Calculated properties

We ran LAK on r2SCAN geometries on an In atom (bonded to 6 O; 3.23 Å from the defect) at interstitial H (charge -1; as H on metal; nearest metals Zn at 1.6 Å, Zn at 1.7 Å, In at 3.2 Å, In at 3.2 Å and Ga at 3.3 Å) in amorphous form of InGaZnO₄ (remark: such values missed their lab check, which had only other elements; a learned potential made the glass; usually not the lowest form at this charge) and found that its indium-115 quadrupolar coupling C_Q is 319 MHz.